DFT results

Calculations on the gas-phase dissociative electron attachment e⁻ + InH2(tBu) → InH2⁻ + tBu with PBE0-D3(BJ)//ωB97X-D3(BJ) (remark: not checked against measurements) yield a thermochemical threshold energy at 0 K of 0.71 eV.
Calculations on the gas-phase dissociative electron attachment e⁻ + Si(CH2tBu)F3 → Si(CH2tBu)F2 + F⁻ with ωB97M-V//ωB97X-D3(BJ) (remark: not checked against measurements) yield a thermochemical threshold energy at 0 K of 3.71 eV.
Calculations on the gas-phase dissociative ionization e⁻ + BMe(OH)2 → B(OH)2⁺ + CH3 + 2 e⁻ with r²SCAN-D4//ωB97X-D3(BJ) (remark: not checked against measurements) yield a thermochemical threshold energy at 0 K of 11.06 eV.
Calculations on the gas-phase dissociative electron attachment e⁻ + Ti(OtBu) → Ti + OtBu⁻ with PBE0-D3(BJ)//ωB97X-D3(BJ) (remark: not checked against measurements; a ground state's spin is unsure) yield a thermochemical threshold energy at 0 K of 2.39 eV.
Calculations on dissociative electron capture by gaseous IrO(OH)2 to give Ir(OH)2 + O⁻ with CCSD(T)//ωB97X-D3(BJ) (remark: not checked against measurements; includes a large, rough spin-orbit shift; a ground state's spin is unsure) yield a thermochemical threshold energy at 0 K of 3.41 eV.
With B2GP-PLYP-D3(BJ)//ωB97X-D3(BJ), we obtain for the gas-phase dissociative electron attachment e⁻ + Zr(MeCp)2(OMe) → Zr(MeCp)2⁻ + OCH3 (remark: not checked against measurements) a thermochemical threshold energy at 0 K of 4.57 eV.
Calculations on the gas-phase dissociative electron attachment e⁻ + AlMePh → AlPh + CH3⁻ with B2GP-PLYP-D3(BJ)//ωB97X-D3(BJ) (remark: not checked against measurements) yield a thermochemical threshold energy at 0 K of 1.89 eV.
With B2GP-PLYP-D3(BJ)//ωB97X-D3(BJ), we obtain for CHF2CFCF3⁺ formation from gas-phase CF3CHFCHF2 (e⁻ + CF3CHFCHF2 → CHF2CFCF3⁺ + H + 2e⁻) (parent molecule: 1,1,1,2,3,3-hexafluoropropane) (remark: this method's mean absolute error is over its lab check's limit) a thermochemical threshold energy at 0 K of 14.01 eV.
With ωB97M-V//ωB97X-D3(BJ), we obtain for the gas-phase dissociative ionization e⁻ + AlH2(SiMe3) → AlH2⁺ + SiMe3 + 2 e⁻ (remark: not checked against measurements) a thermochemical threshold energy at 0 K of 9.95 eV.
With ωB97M-V//ωB97X-D3(BJ), we obtain for the gas-phase ion-pair formation e⁻ + RuF(OH) → Ru(OH)⁺ + F⁻ + e⁻ (remark: not checked against measurements) a thermochemical threshold energy at 0 K of 9.38 eV.
Calculations on electron-impact ion-pair formation from gas-phase Nb(SH)2 yielding Nb(SH)⁺ and SH⁻ with r²SCAN-D4//ωB97X-D3(BJ) (remark: not checked against measurements) yield a thermochemical threshold energy at 0 K of 8.56 eV.
With r²SCAN-D4//ωB97X-D3(BJ), we obtain for electron-impact ion-pair formation from gas-phase WHCl5 giving WHCl4⁺ and Cl⁻ (remark: not checked against measurements) a thermochemical threshold energy at 0 K of 6.81 eV.
With B2GP-PLYP-D3(BJ)//ωB97X-D3(BJ), we obtain for SF5⁺ formation from gas-phase SF6 (e⁻ + SF6 → SF5⁺ + F + 2e⁻) (remark: not checked against measurements) a thermochemical threshold energy at 0 K of 13.94 eV.
Calculations on the gas-phase dissociative electron attachment e⁻ + CNMe → CN⁻ + CH3 (parent molecule: methyl isocyanide) with CCSD(T)//ωB97X-D3(BJ) (remark: not checked against measurements) yield a thermochemical threshold energy at 0 K of 0.30 eV.
Calculations on the dissociative attachment of a free electron to RuF2(CO)2 (gas phase, products RuF(CO)2⁻ and F) with B2GP-PLYP-D3(BJ)//ωB97X-D3(BJ) (remark: not checked against measurements; a ground state's spin is unsure) yield a thermochemical threshold energy at 0 K of 0.18 eV.
Calculations on dissociative attachment of a free electron to an isolated InBr molecule producing In and Br⁻ with B2GP-PLYP-D3(BJ)//ωB97X-D3(BJ) (remark: not checked against measurements) yield a thermochemical threshold energy at 0 K of 0.68 eV.